First-principles data

Q: What does GGA-PBEsol give for Al substituting for vanadium in α-Sr2VO4 (space group I4/mmm) (1 out of 5)?
A: The electronic density of states near the Fermi level (within about 0.4 eV) is 0.256 states/eV per atom, the electron spin polarization in an energy window around E_F is 57.57 %, the net spin magnetisation per cell is 2.322 Bohr magnetons and the largest single-site spin moment (m_max) is 0.450 Bohr magnetons.

Q: What does r²SCAN give for tetragonal ordered Na0.5Li0.5BaNb2O6 (space group I4/mmm)?
A: The volume per atom is 13.0 Å^3/atom.

Q: What does TM give for trigonal sodium lithium cobalt hydride (Na2LiCoH6) (space group P-3m1) (remark: doubtful: it includes the strain energy of another functional's geometry)?
A: The enthalpy of formation is -0.30 eV atom⁻¹.

Experiment gives Al2O3 (corundum, R-3c) a formation enthalpy of -1675.7 kJ/mol, or -3.4735 eV/atom (298 K, internally consistent dataset, optimised value).
Task: estimate the HSE06 result for hexagonal aluminum oxide (Al2O3) (space group P6_3/mmc).
Answer: enthalpy of formation -3.05 eV atom⁻¹

Q: What does r²SCAN give for a neutral In-site vacancy (site 2 of 3) in monoclinic ordered In0.6Al0.4P (space group Cm) (relative to the pure elements, supercell of 30 atoms)?
A: The defect formation energy is 4.72 eV.

Task: estimate the MS-B86bl result for MoPt2Se2S3Te (space group P1) (remark: doubtful).
Answer: electron effective mass 1.46 m0

Q: What does HSE06 give for a 2D sheet of rhombohedral CoO8Cl2 (space group R-3) (2-layer stack) (remark: doubtful)?
A: The electron effective mass is 9.25 m0.

Task: estimate the optB88-vdW result for Ge substituting for Al (site 2 of 2) in monoclinic In4Al2NP5 (space group Pm) (1 out of 4) (remark: doubtful: it includes the strain energy of another functional's geometry).
Answer: ΔE_sub 1.76 eV

Q: What does optB88-vdW give for Ni substituting for Pt in cubic Mg-Sc-Pt-Cu compound MgScPtCu (space group F-43m) (1 out of 8)?
A: The electronic density of states near the Fermi level (within about 0.4 eV) is 0.595 states/eV per atom.

Q: What does RS-DDH give for O substituting for F in cubic perovskite CsSrF3 (1 out of 21)?
A: The calculated widest DOS gap near the Fermi level E_F is 6.759 eV, the calculated gap between the highest occupied and lowest unoccupied levels is 6.759 eV, the net spin magnetisation per cell is 1 Bohr magnetons and the largest single-site spin moment (m_max) is 0.929 Bohr magnetons.

Task: estimate the r²SCAN result for trigonal Pb2CdSTe2(10-10) surface (space group P-3m1) (d_slab = 11.3 Å).
Answer: electron affinity χ 4.17 eV

Q: What does GGA-PBEsol give for BaPt2Au3 (space group P6/mmm)?
A: The electronic density of states near the Fermi level (within about 0.4 eV) is 0.447 states/eV per atom.

Q: What does GGA-PBEsol give for In substituting for Al (site 1 of 3) in orthorhombic Mn-Al compound MnAl6 (space group Cmcm) (1 out of 24)?
A: The electronic density of states near the Fermi level (within about 0.4 eV) is 0.348 states/eV per atom.

Task: estimate the r²SCAN result for YLu5Ru4Ni2 (space group I4/mmm).
Answer: enthalpy of formation -0.48 eV atom⁻¹

Task: estimate the LDA result for rhombohedral LaTlSeTe(11-20) surface (space group R3m) (d_slab = 11.2 Å).
Answer: ionization potential (IP) 4.51 eV

Q: What does r²SCAN give for orthorhombic Ru-Co-Cu-Al compound RuCo2Cu2Al5 (space group Amm2)?
A: The enthalpy of formation is -0.48 eV atom⁻¹.